Relaxed structures from a DFT study of interstitial H near the interface of Al2O3 on Ge(001)

They can include metastable forms and reference structures, such as a clean host or a free molecule. Learned potentials proposed many of the starting structures, and made any amorphous part.

A periodic cell (Al52Ge96H5O90, net moment 1 μB), relaxed in r2SCAN:
243
Lattice="11.3521 0 0 0 11.3521 0 0.9681 0.4424 29.8057" pbc="T T T"
O 8.532 8.741 0.077
Ge 5.064 10.506 0.327
Ge 4.414 4.273 0.443
Ge 2.295 2.01 0.562
Ge 7.468 1.418 0.673
Ge 10.639 4.804 0.738
Ge 1.085 6.51 0.8
Ge 7.506 7.391 0.809
Ge 9.882 9.706 0.872
Ge 5.934 2.924 1.884
Ge 0.324 2.992 1.988
Ge 3.078 5.727 1.966
Ge 5.86 8.753 1.953
Ge 8.866 5.772 2.092
Ge 0.188 8.413 2.071
Ge 8.762 0.059 2.183
Ge 3.574 11.175 2.245
H 4.409 10.126 3.094
Ge 4.45 7.257 3.33
Ge 1.608 10.022 3.322
Ge 10.242 1.555 3.41
Ge 7.301 4.379 3.359
Ge 4.602 1.625 3.499
Ge 1.734 4.327 3.494
Ge 7.307 10.015 3.535
Ge 10.141 7.19 3.627
Ge 0.278 0.124 4.823
Ge 8.76 2.974 4.808
Ge 5.908 5.84 4.78
Ge 3.032 8.639 4.809
Ge 5.968 0.162 4.926
Ge 3.129 2.956 4.919
Ge 0.285 5.755 4.906
Ge 8.733 8.638 4.968
Ge 4.496 10.05 6.232
Ge 1.71 1.503 6.29
Ge 7.412 1.548 6.311
Ge 10.192 4.348 6.268
Ge 4.549 4.41 6.272
Ge 1.688 7.204 6.295
Ge 7.317 7.186 6.304
Ge 10.209 10.073 6.287
Ge 8.821 0.135 7.73
Ge 0.262 2.936 7.682
Ge 5.965 2.98 7.691
Ge 3.119 5.797 7.703
Ge 8.784 5.776 7.688
Ge 0.259 8.629 7.695
Ge 5.91 8.648 7.68
Ge 3.125 11.442 7.702
Ge 4.541 1.538 9.108
Ge 10.227 1.55 9.142
Ge 1.683 4.37 9.106
Ge 7.39 4.37 9.113
Ge 4.517 7.234 9.105
Ge 10.185 7.208 9.124
Ge 1.683 10.048 9.095
Ge 7.355 10.057 9.105
Ge 3.074 2.919 10.525
Ge 8.791 2.956 10.544
Ge 5.972 5.821 10.474
Ge 11.631 5.799 10.547
Ge 3.081 8.634 10.505
Ge 8.762 8.636 10.54
Ge 5.984 11.505 10.55
Ge 11.662 11.482 10.516
Ge 4.544 4.386 11.821
Ge 4.491 10.07 11.878
Ge 10.21 10.104 11.89
Ge 1.674 1.509 12.018
Ge 7.42 1.554 12.018
Ge 10.236 4.337 11.957
Ge 7.332 7.205 11.965
Ge 1.681 7.262 11.973
Ge 5.92 3.038 13.308
Ge 3.16 5.772 13.254
Ge 8.814 5.773 13.328
Ge 5.853 8.665 13.308
Ge 11.608 8.759 13.354
Ge 3.129 11.423 13.403
Ge 8.934 11.507 13.421
Ge 11.541 2.859 13.463
Ge 1.79 4.309 14.639
Ge 7.337 10.086 14.608
Ge 4.642 1.487 14.727
Ge 10.181 7.298 14.685
Ge 7.437 4.32 14.774
Ge 4.458 7.203 14.753
Ge 1.625 10.15 14.919
Ge 10.112 1.623 15.151
Ge 11.753 5.876 15.833
Ge 6.439 0.492 15.987
Ge 6.249 6.059 15.983
Ge 8.55 8.574 16.025
Ge 3.101 2.792 16.097
Ge 2.764 8.359 16.152
Ge 7.922 2.474 16.37
Ge 0.559 0.442 16.564
O 7.458 7.236 16.671
O 1.482 7.06 16.823
H 11.03 5.185 17.002
O 1.763 1.909 17.084
O 6.369 3.143 17.371
O 9.101 9.5 17.372
H 5.928 11.528 17.38
O 3.577 9.128 17.46
O 3.575 3.553 17.639
O 5.763 5.853 17.712
O 8.699 2.333 18.052
O 11.702 11.005 18.083
O 6.473 9.157 18.184
Al 5.241 4.228 18.389
Al 6.595 7.35 18.537
Al 1.838 3.15 18.565
Al 0.988 6.764 18.587
Al 4.78 9.18 18.679
O 1.682 5.093 18.807
Al 7.045 2.423 18.975
O 11.408 3.064 18.972
Al 8.343 9.374 18.978
O 5.767 1.294 19.221
O 1.27 8.332 19.187
O 10.747 6.212 19.326
O 8.135 7.579 19.383
Al 11.694 9.784 19.379
Al 9.864 2.226 19.526
O 5.056 7.683 19.569
O 6.608 3.967 19.721
O 4.362 4.778 19.822
O 10.057 9.169 19.828
O 4.452 10.402 19.914
Al 11.2 4.584 20.027
O 7.7 10.665 20.03
O 2.49 3.013 20.216
Al 6.017 11.301 20.208
O 8.104 1.895 20.341
Al 2.706 4.93 20.328
Al 9.782 7.441 20.32
O 10.259 0.7 20.542
O 9.768 3.743 20.676
O 1.356 10.705 20.687
Al 5.623 4.432 21.129
O 2.957 6.581 21.076
Al 3.094 10.484 21.079
Al 8.54 0.319 21.335
O 1.059 4.971 21.281
Al 4.527 7.505 21.262
Al 11.615 0.449 21.641
Al 8.408 3.123 21.604
O 5.653 6.13 21.693
O 11.171 7.39 21.711
O 8.777 6.982 21.809
Al 2.726 2.396 21.863
Al 1.399 6.622 21.92
O 3.449 0.66 22.01
O 3.511 9.002 21.997
O 6.266 11.531 21.982
O 4.568 3.302 22.054
O 6.244 8.518 22.097
O 0.964 1.903 22.31
O 7.262 4.216 22.334
Al 7.073 6.984 22.273
O 8.816 1.67 22.567
O 8.499 10.341 22.658
Al 10.041 7.113 23.047
Al 4.911 0.613 23.054
Al 6.76 9.875 23.098
O 11.268 10.895 23.145
O 2.575 3.258 23.488
O 1.728 6.71 23.581
Al 4.298 3.47 23.804
Al 3.854 9.083 23.753
O 7.4 6.445 23.944
O 5.116 10.389 23.859
Al 0.891 2.704 24.031
Al 9.752 10.255 23.951
Al 7.118 4.588 24.096
O 10.386 5.793 24.217
O 10.014 8.47 24.167
O 4.835 1.84 24.306
Al 8.87 1.834 24.28
O 10.299 2.895 24.413
O 4.448 7.611 24.361
O 5.309 4.781 24.515
Al 1.047 10.916 24.544
O 7.383 2.766 24.572
O 2.593 10.034 24.638
Al 12.133 5.932 24.714
O 7.149 9.126 24.822
O 1.315 1.24 25.035
O 9.037 11.566 24.99
O 0.863 4.245 25.172
Al 9.949 4.402 25.382
Al 4.912 6.357 25.416
Al 7.659 7.475 25.361
O 11.245 10.074 25.594
O 8.172 4.719 25.666
Al 10.733 8.277 25.933
Al 5.192 1.482 26.047
O 12.021 6.996 26.124
O 6.59 11.735 26.17
Al 7.324 3.247 26.331
Al 6.428 9.978 26.257
O 9.061 7.656 26.397
Al 3.248 10.162 26.369
O 3.735 0.597 26.452
O 6.352 6.893 26.453
O 2.766 3.107 26.635
Al 2.128 1.45 26.711
O 3.764 5.909 26.685
Al 8.408 11.676 26.732
O 5.677 2.988 26.813
O 8.527 2.143 26.912
O 4.883 9.602 26.935
Al 0.914 3.838 26.951
O 10.456 4.037 27.041
O 2.746 8.529 26.967
Al 2.137 6.853 27.253
O 7.921 9.964 27.322
O 1.719 11.008 27.254
O 11.967 2.165 27.507
Al 11.295 10.577 27.451
Al 3.451 4.383 27.571
O 10.001 11.739 27.58
O 10.731 8.912 27.659
Al 10.156 2.268 27.772
O 1.763 5.11 27.829
Al 9 8.675 27.94
Al 6.423 6.837 28.259
Al 3.879 8.612 28.43
H 5.517 10.597 28.762
O 6.335 5.214 28.886
O 8.03 7.457 28.875
O 2.553 7.321 28.967
O 5.261 7.792 29.046
Al 2.165 11.079 29.033
O 2.677 1.384 29.121
H 10.998 4.972 29.184
O 3.975 3.889 29.278
O 11.794 10.799 29.322
O 9.611 2.592 29.434
O 3.314 9.922 29.449
O 7.308 0.758 29.621

A periodic cell (Al52Ge96H5O90, net moment 1 μB), relaxed in r2SCAN:
243
Lattice="11.3521 0 0 0 11.3521 0 0.9681 0.4424 29.8057" pbc="T T T"
O 8.504 8.758 0.069
Ge 5.085 10.592 0.393
Ge 2.061 1.982 0.51
Ge 4.393 4.25 0.479
Ge 7.504 1.434 0.675
Ge 10.589 4.831 0.719
Ge 1.044 6.508 0.779
Ge 7.464 7.442 0.827
Ge 9.854 9.726 0.858
Ge 3.423 0.383 1.826
Ge 5.981 2.938 1.915
Ge 0.302 3.017 1.944
H 3.11 8.779 1.882
Ge 3.073 5.762 1.964
Ge 0.178 8.428 2.028
Ge 5.839 8.796 1.99
Ge 8.865 5.845 2.098
Ge 8.785 0.082 2.206
Ge 2.173 9.724 2.719
Ge 10.35 1.493 3.422
Ge 7.378 4.382 3.369
Ge 4.517 7.221 3.366
Ge 4.649 1.599 3.51
Ge 1.775 4.305 3.469
Ge 7.355 9.993 3.544
Ge 10.192 7.223 3.639
Ge 8.846 2.944 4.796
Ge 5.974 5.81 4.809
Ge 3.113 8.669 4.8
Ge 0.455 11.381 4.765
Ge 5.993 0.12 4.914
Ge 3.157 2.931 4.925
Ge 0.335 5.746 4.881
Ge 8.791 8.655 4.999
Ge 1.705 1.5 6.29
Ge 7.427 1.557 6.277
Ge 4.565 4.409 6.268
Ge 10.233 4.36 6.263
Ge 1.704 7.25 6.257
Ge 7.359 7.197 6.314
Ge 4.524 10.06 6.265
Ge 10.272 10.133 6.265
Ge 3.142 0.119 7.71
Ge 8.834 0.153 7.717
Ge 0.289 2.961 7.694
Ge 5.983 2.982 7.684
Ge 3.139 5.83 7.678
Ge 8.819 5.783 7.691
Ge 0.269 8.651 7.686
Ge 5.944 8.652 7.695
Ge 4.573 1.542 9.116
Ge 10.245 1.562 9.132
Ge 1.713 4.396 9.102
Ge 7.418 4.37 9.103
Ge 4.541 7.238 9.104
Ge 10.219 7.215 9.124
Ge 1.711 10.051 9.088
Ge 7.388 10.068 9.109
Ge 3.102 2.935 10.52
Ge 8.81 2.962 10.548
Ge 5.995 5.819 10.469
Ge 3.104 8.639 10.507
Ge 8.789 8.641 10.541
Ge 11.681 11.486 10.506
Ge 6.01 0.157 10.559
Ge 11.657 5.811 10.554
Ge 4.569 4.391 11.824
Ge 4.512 10.075 11.881
Ge 10.234 10.11 11.889
Ge 1.692 1.518 12.008
Ge 7.442 1.557 12.023
Ge 10.259 4.343 11.957
Ge 7.352 7.208 11.96
Ge 1.704 7.269 11.98
Ge 5.938 3.04 13.314
Ge 3.181 5.776 13.259
Ge 8.831 5.777 13.329
Ge 5.871 8.665 13.309
Ge 11.627 8.765 13.358
Ge 3.143 11.429 13.401
Ge 8.958 11.51 13.423
Ge 11.558 2.86 13.463
Ge 1.807 4.311 14.639
Ge 7.358 10.088 14.604
Ge 4.655 1.489 14.73
Ge 10.196 7.304 14.687
Ge 7.453 4.325 14.776
Ge 4.474 7.207 14.758
Ge 1.639 10.155 14.922
Ge 10.127 1.627 15.154
Ge 11.767 5.877 15.831
Ge 6.455 0.49 15.985
Ge 6.261 6.059 15.988
Ge 8.56 8.575 16.03
Ge 3.111 2.791 16.102
Ge 2.773 8.36 16.156
Ge 7.928 2.477 16.375
Ge 0.568 0.44 16.569
O 7.467 7.237 16.674
O 1.493 7.058 16.827
H 11.043 5.183 16.998
O 1.77 1.909 17.087
O 6.374 3.138 17.373
O 9.101 9.503 17.38
H 5.955 11.52 17.381
O 3.577 9.129 17.467
O 3.583 3.55 17.643
O 5.773 5.849 17.717
O 8.702 2.325 18.056
O 11.709 10.998 18.086
O 6.472 9.152 18.19
Al 5.244 4.224 18.394
Al 6.595 7.347 18.543
Al 1.838 3.145 18.568
Al 0.989 6.755 18.589
Al 4.78 9.176 18.687
O 1.684 5.086 18.808
Al 7.045 2.411 18.978
O 11.407 3.056 18.976
Al 8.345 9.37 18.986
O 5.771 1.277 19.216
O 1.269 8.323 19.193
O 10.747 6.204 19.327
O 8.135 7.574 19.386
Al 11.694 9.777 19.384
Al 9.863 2.216 19.533
O 5.054 7.676 19.573
O 6.604 3.954 19.726
O 4.361 4.773 19.825
O 10.058 9.161 19.833
O 4.449 10.394 19.923
Al 11.195 4.575 20.031
O 7.698 10.653 20.043
O 2.488 3.006 20.22
Al 6.015 11.293 20.216
O 8.101 1.885 20.345
Al 2.705 4.922 20.333
Al 9.78 7.432 20.323
O 10.255 0.69 20.547
O 9.763 3.734 20.679
O 1.352 10.695 20.694
Al 5.619 4.421 21.134
O 2.952 6.571 21.082
Al 3.09 10.474 21.085
O 1.054 4.964 21.282
Al 4.522 7.495 21.265
Al 8.538 11.66 21.347
Al 11.609 0.438 21.648
Al 8.402 3.115 21.605
O 5.648 6.12 21.696
O 11.162 7.378 21.715
O 8.769 6.968 21.809
Al 2.717 2.385 21.867
Al 1.392 6.615 21.923
O 3.442 0.65 22.015
O 3.506 8.989 22
O 6.258 11.523 21.99
O 4.565 3.291 22.059
O 6.239 8.51 22.103
O 0.955 1.896 22.313
O 7.256 4.205 22.338
Al 7.067 6.975 22.278
O 8.809 1.666 22.572
O 8.493 10.334 22.675
Al 10.029 7.1 23.049
Al 4.901 0.601 23.062
Al 6.754 9.865 23.107
O 11.257 10.886 23.15
O 2.567 3.25 23.487
O 1.712 6.708 23.586
Al 4.288 3.457 23.808
Al 3.844 9.064 23.757
O 7.388 6.435 23.948
O 5.104 10.375 23.865
Al 0.886 2.693 24.037
Al 9.747 10.246 23.977
Al 7.105 4.579 24.097
O 10.374 5.78 24.222
O 9.989 8.448 24.175
O 4.819 1.827 24.315
Al 8.854 1.828 24.285
O 10.282 2.89 24.428
O 4.435 7.592 24.37
O 5.299 4.768 24.519
O 7.364 2.755 24.58
O 2.577 10.014 24.633
Al 1.036 10.906 24.551
Al 12.121 5.92 24.716
O 7.135 9.114 24.831
O 1.31 1.23 25.035
O 9.01 11.565 25.002
O 0.866 4.235 25.172
Al 9.925 4.399 25.388
Al 4.899 6.339 25.427
Al 7.641 7.462 25.368
O 11.2 10.062 25.576
O 8.147 4.711 25.673
Al 10.71 8.248 25.938
Al 5.162 1.47 26.058
O 12.007 6.97 26.137
O 6.566 11.731 26.19
Al 7.293 3.241 26.336
Al 6.414 9.971 26.264
O 9.04 7.63 26.411
Al 3.233 10.14 26.362
O 3.712 0.572 26.457
O 6.337 6.877 26.464
O 2.762 3.091 26.639
Al 2.112 1.439 26.733
O 3.765 5.874 26.704
Al 8.38 11.678 26.747
O 5.641 2.984 26.824
O 8.495 2.149 26.938
Al 0.906 3.837 26.947
O 2.744 8.499 26.949
O 4.871 9.584 26.936
O 10.444 4.055 27.044
O 1.675 10.976 27.209
Al 2.14 6.824 27.257
O 7.907 9.953 27.321
Al 11.252 10.568 27.427
O 11.931 2.164 27.469
Al 3.467 4.34 27.595
O 9.977 11.742 27.577
O 10.706 8.901 27.654
Al 10.138 2.274 27.762
O 1.774 5.079 27.857
Al 8.975 8.661 27.945
Al 6.395 6.819 28.272
Al 3.883 8.608 28.411
O 6.249 5.185 28.875
O 8.001 7.449 28.9
H 5.601 10.499 28.866
O 2.59 1.379 28.988
O 2.553 7.313 28.96
Al 2.12 11.06 28.975
O 5.246 7.786 29.059
H 10.95 4.97 29.17
O 11.761 10.794 29.297
O 9.649 2.604 29.44
O 3.955 3.787 29.355
O 3.302 9.946 29.384
O 7.409 0.723 29.62

A periodic cell (Al52Ge96H5O90, charge -1), relaxed in r2SCAN:
243
Lattice="11.3521 0 0 0 11.3521 0 0.9681 0.4424 29.8057" pbc="T T T"
O 8.454 8.805 0.032
Ge 2.091 2.042 0.447
Ge 4.401 4.269 0.447
Ge 5.017 10.565 0.416
Ge 7.46 1.435 0.686
Ge 10.601 4.888 0.745
Ge 1.08 6.562 0.801
Ge 7.446 7.476 0.821
Ge 9.832 9.738 0.843
Ge 3.335 0.405 1.776
Ge 0.304 3.008 1.885
Ge 5.955 2.953 1.903
Ge 3.081 5.749 1.963
Ge 0.188 8.508 2.001
Ge 5.817 8.804 2.016
Ge 8.85 5.88 2.099
Ge 8.775 0.09 2.189
Ge 1.563 10.399 2.866
Ge 10.273 1.589 3.381
Ge 1.759 4.288 3.446
Ge 7.35 4.405 3.37
Ge 4.511 7.2 3.383
Ge 4.62 1.578 3.478
Ge 7.351 10.008 3.545
Ge 10.216 7.251 3.621
H 2.457 9.418 3.99
Ge 0.356 0.161 4.714
Ge 8.778 2.968 4.781
Ge 5.967 5.814 4.799
Ge 5.968 0.107 4.913
Ge 3.168 2.936 4.893
Ge 0.326 5.73 4.874
Ge 3.249 8.432 5.041
Ge 8.781 8.642 4.976
Ge 10.292 10.09 6.229
Ge 1.753 1.49 6.269
Ge 7.418 1.542 6.281
Ge 10.218 4.334 6.255
Ge 4.576 4.391 6.267
Ge 7.37 7.181 6.317
Ge 4.591 10.01 6.331
Ge 1.707 7.119 6.363
Ge 8.863 0.128 7.683
Ge 0.297 2.922 7.668
Ge 5.983 2.954 7.684
Ge 3.146 5.729 7.737
Ge 8.828 5.76 7.686
Ge 0.292 8.622 7.684
Ge 6.003 8.63 7.742
Ge 3.154 11.425 7.705
Ge 4.572 1.517 9.118
Ge 10.25 1.538 9.124
Ge 1.718 4.32 9.14
Ge 7.415 4.353 9.103
Ge 4.55 7.207 9.106
Ge 10.223 7.196 9.126
Ge 1.712 10.031 9.098
Ge 7.442 10.05 9.133
Ge 3.096 2.869 10.546
Ge 8.814 2.939 10.536
Ge 5.997 5.795 10.476
Ge 11.662 5.777 10.545
Ge 3.11 8.612 10.503
Ge 6.027 11.485 10.547
Ge 11.68 11.468 10.511
Ge 8.815 8.614 10.56
Ge 4.566 4.358 11.823
Ge 4.52 10.053 11.875
Ge 10.246 10.086 11.906
Ge 1.693 1.48 12.039
Ge 7.445 1.541 12.023
Ge 10.256 4.321 11.956
Ge 1.707 7.243 11.978
Ge 7.357 7.186 11.965
Ge 5.94 3.021 13.316
Ge 3.182 5.749 13.255
Ge 8.83 5.752 13.329
Ge 5.871 8.641 13.304
Ge 11.641 8.742 13.369
Ge 3.148 11.391 13.41
Ge 8.956 11.491 13.424
Ge 11.55 2.838 13.467
Ge 1.801 4.292 14.639
Ge 7.351 10.071 14.604
Ge 4.652 1.471 14.731
Ge 10.195 7.282 14.687
Ge 7.454 4.307 14.785
Ge 4.471 7.188 14.755
Ge 1.652 10.132 14.939
Ge 10.123 1.608 15.161
Ge 11.759 5.853 15.835
Ge 6.449 0.475 15.987
Ge 6.257 6.044 15.985
Ge 8.559 8.559 16.025
Ge 3.105 2.774 16.101
Ge 2.774 8.337 16.157
Ge 7.934 2.454 16.369
Ge 0.566 0.424 16.566
O 7.46 7.228 16.68
O 1.481 7.041 16.833
H 11.039 5.159 17.004
O 1.768 1.895 17.096
O 6.367 3.136 17.376
O 9.099 9.488 17.377
H 5.934 11.485 17.372
O 3.574 9.103 17.477
O 3.572 3.545 17.643
O 5.763 5.846 17.716
O 8.699 2.323 18.058
O 11.701 10.994 18.09
O 6.472 9.15 18.192
Al 5.237 4.22 18.389
Al 6.594 7.342 18.534
Al 1.838 3.14 18.566
Al 0.982 6.755 18.587
Al 4.78 9.172 18.687
O 1.674 5.084 18.815
Al 7.04 2.418 18.974
O 11.406 3.054 18.977
Al 8.336 9.369 18.98
O 5.759 1.295 19.229
O 1.259 8.32 19.201
O 10.74 6.205 19.328
O 8.13 7.572 19.386
Al 11.687 9.777 19.385
Al 9.859 2.219 19.529
O 5.056 7.676 19.576
O 6.605 3.963 19.726
O 4.357 4.775 19.822
O 10.05 9.165 19.834
O 4.449 10.398 19.918
Al 11.198 4.577 20.027
O 7.695 10.661 20.035
O 2.484 3.008 20.222
Al 6.012 11.3 20.211
O 8.097 1.891 20.343
Al 2.702 4.924 20.333
Al 9.775 7.435 20.319
O 10.252 0.698 20.549
O 9.762 3.74 20.675
O 1.348 10.702 20.693
Al 5.617 4.432 21.129
O 2.951 6.575 21.082
Al 3.087 10.484 21.08
Al 8.532 0.318 21.343
O 1.051 4.968 21.285
Al 4.519 7.504 21.267
Al 11.608 0.448 21.648
Al 8.398 3.125 21.599
O 5.645 6.13 21.697
O 11.16 7.387 21.713
O 8.767 6.98 21.808
Al 2.714 2.395 21.87
Al 1.389 6.62 21.921
O 3.442 0.661 22.007
O 3.5 9 21.996
O 6.26 11.533 21.984
O 4.559 3.307 22.057
O 6.237 8.522 22.095
O 0.957 1.902 22.319
O 7.256 4.221 22.331
Al 7.064 6.987 22.272
O 8.804 1.676 22.568
O 8.492 10.343 22.667
Al 10.026 7.117 23.047
Al 4.902 0.615 23.053
Al 6.751 9.875 23.102
O 11.259 10.902 23.153
O 2.565 3.264 23.49
O 1.713 6.716 23.583
Al 4.286 3.473 23.806
Al 3.834 9.087 23.754
O 7.386 6.453 23.942
O 5.1 10.389 23.854
Al 0.886 2.704 24.048
Al 9.747 10.262 23.968
Al 7.103 4.597 24.091
O 10.368 5.798 24.215
O 9.988 8.468 24.17
O 4.822 1.843 24.302
Al 8.851 1.845 24.28
O 4.435 7.612 24.349
O 10.279 2.904 24.418
O 5.296 4.788 24.511
O 7.363 2.775 24.567
O 2.572 10.038 24.632
Al 1.032 10.936 24.562
Al 12.114 5.941 24.715
O 7.128 9.13 24.823
O 9.01 11.578 24.988
O 1.303 1.253 25.059
O 0.847 4.255 25.168
Al 9.925 4.413 25.379
Al 4.896 6.364 25.412
Al 7.64 7.48 25.365
O 11.201 10.082 25.579
O 8.147 4.729 25.662
Al 10.703 8.277 25.939
Al 5.165 1.486 26.046
O 11.998 7.003 26.124
O 6.566 0.392 26.167
Al 7.295 3.259 26.326
Al 6.408 9.987 26.258
O 3.714 0.598 26.443
O 9.035 7.658 26.408
Al 3.224 10.172 26.366
O 6.331 6.896 26.452
O 2.744 3.125 26.628
O 3.745 5.915 26.674
Al 8.38 11.689 26.73
Al 2.123 1.465 26.788
O 5.647 2.997 26.802
O 8.494 2.159 26.913
Al 0.888 3.856 26.946
O 2.732 8.53 26.95
O 4.863 9.607 26.931
O 10.429 4.069 27.038
O 1.684 10.994 27.227
Al 2.122 6.861 27.253
O 7.901 9.974 27.308
Al 11.26 10.589 27.438
O 11.92 2.19 27.493
Al 3.438 4.394 27.566
O 9.972 11.756 27.565
O 10.706 8.921 27.654
Al 10.124 2.287 27.768
O 1.749 5.12 27.828
Al 8.972 8.692 27.954
Al 6.4 6.837 28.262
Al 3.869 8.626 28.414
O 2.624 1.408 28.92
O 6.299 5.206 28.868
O 7.993 7.472 28.891
H 5.591 10.473 28.872
O 2.551 7.331 28.958
O 5.236 7.793 29.039
Al 2.122 11.087 29.014
H 10.994 5.075 29.171
O 3.966 3.872 29.268
O 11.75 10.825 29.288
O 9.593 2.604 29.431
O 3.293 9.948 29.416
O 7.327 0.729 29.664
